Calculated properties

According to r2SCAN+rVV10, a short-circuited V(001)/BaTiO₃(001)/V(001) capacitor with a tetragonal P4mm film (17 cation planes thick, ending in BaO, bcc V strained to fit the film, started as one domain, polarity named as it started) (remark: not checked against measurements; the electrode is strained by up to 5.9%; the film split into two opposed domains, so its polarization and field are only means) has an out-of-plane strain at the film centre with respect to bulk constrained to the same in-plane lattice of -0.9 %.
At the r2SCAN+rVV10 level, a shorted capacitor of tetragonal (P4mm) BaTiO3 (001) between Ru(0001) electrodes (11 cation planes thick, ending in TiO2, hcp Ru strained to fit the film, abrupt single-domain model) (remark: not checked against measurements) shows an out-of-plane strain at the film centre with respect to bulk constrained to the same in-plane lattice of -1.2 % and a mean out-of-plane polar cation–anion off-centring in the bulk material of 0.14 Å.